Crystal; Space group; Case; Theory; Result
CuAg; P-6m2; -; optB88-vdW; "resistivity–mean free path product in the basal plane 7.693 10⁻¹⁶ Ω m²; c-axis resistivity–mean free path product 8.437 10⁻¹⁶ Ω m²"
Lu2WMo; No. 99; keeping the Sc2WMo lattice; DFT (r2SCAN); "resistivity–mean free path product in the basal plane 12.27 10⁻¹⁶ Ω m²; c-axis resistivity–mean free path product 16.19 10⁻¹⁶ Ω m²"
BaPdZnAl; No. 160; -; DFT (r2SCAN); "resistivity–mean free path product in the basal plane 10.17 10⁻¹⁶ Ω m²; c-axis resistivity–mean free path product 45.96 10⁻¹⁶ Ω m²"
Ba2Mg3Ag; R-3m; -; DFT (PBEsol); "resistivity–mean free path product in the basal plane 19.76 10⁻¹⁶ Ω m²; c-axis resistivity–mean free path product 14.18 10⁻¹⁶ Ω m²; polycrystalline Poisson's ratio ν (Hill average) 0.328; v_L (polycrystal) 3.090 km/s; polycrystalline shear wave velocity 1.563 km/s; θ_D^el 167.6 K"
LaHfNi; No. 129; -; DFT (PBEsol); "resistivity–mean free path product in the basal plane 12.79 10⁻¹⁶ Ω m²; c-axis resistivity–mean free path product 8.917 10⁻¹⁶ Ω m²; polycrystalline Poisson's ratio ν (Hill average) 0.348; v_L (polycrystal) 3.598 km/s; polycrystalline shear wave velocity 1.736 km/s; θ_D^el 207.2 K"
La2Cu2GeSi; P4mm; -; DFT (PBEsol); "resistivity–mean free path product in the basal plane 20.42 10⁻¹⁶ Ω m²; c-axis resistivity–mean free path product 54.68 10⁻¹⁶ Ω m²; polycrystalline Poisson's ratio ν (Hill average) 0.270; v_L (polycrystal) 4.094 km/s; polycrystalline shear wave velocity 2.297 km/s; θ_D^el 277.6 K"
TiZrIn; No. 107; -; DFT (PBEsol); "resistivity–mean free path product in the basal plane 11.99 10⁻¹⁶ Ω m²; c-axis resistivity–mean free path product 55.49 10⁻¹⁶ Ω m²"
HfTiMo2; No. 123; -; DFT (r2SCAN); "resistivity–mean free path product in the basal plane 4.913 10⁻¹⁶ Ω m²; c-axis resistivity–mean free path product 5.115 10⁻¹⁶ Ω m²"
YPtP; No. 187; -; DFT (PBEsol); "resistivity–mean free path product in the basal plane 18.29 10⁻¹⁶ Ω m²; c-axis resistivity–mean free path product 14.47 10⁻¹⁶ Ω m²"
YRh3P; No. 107; -; DFT (PBEsol); "resistivity–mean free path product in the basal plane 17.60 10⁻¹⁶ Ω m²; c-axis resistivity–mean free path product 17.38 10⁻¹⁶ Ω m²; polycrystalline Poisson's ratio ν (Hill average) 0.357; v_L (polycrystal) 5.481 km/s; polycrystalline shear wave velocity 2.585 km/s; θ_D^el 343.6 K"
CuIn2; No. 123; -; DFT (r2SCAN); "resistivity–mean free path product in the basal plane 10.12 10⁻¹⁶ Ω m²; c-axis resistivity–mean free path product 8.362 10⁻¹⁶ Ω m²"
SrCa2CuN; No. 123; -; DFT (PBEsol); "resistivity–mean free path product in the basal plane 21.82 10⁻¹⁶ Ω m²; c-axis resistivity–mean free path product 21.34 10⁻¹⁶ Ω m²; polycrystalline Poisson's ratio ν (Hill average) 0.252; v_L (polycrystal) 5.001 km/s; polycrystalline shear wave velocity 2.879 km/s; θ_D^el 332.2 K"